{"formula": "GaN (gallium nitride)", "case": "Fe-on-Ga substitution", "experiment": "GaN (P63mc): defect level below the conduction band = 0.58 eV (for Fe, acceptor, Ga site, electron trap E3, DLTS), defect level below the conduction band = 0.5 eV (for Fe, acceptor-like trap, approximate)", "xc": "r2SCAN with HSE06 band edges", "remark": "less sure for a partly filled d or f shell; the host's gap may be too narrow; this method missed its lab check", "charge-state transition level (1+/0) referenced to the VBM [eV]": 0.54, "charge-state transition level (1+/0) under the CBM [eV]": 2.68, "charge-state transition level (0/1-) referenced to the VBM [eV]": 3.04, "charge-state transition level (0/1-) under the CBM [eV]": 0.17}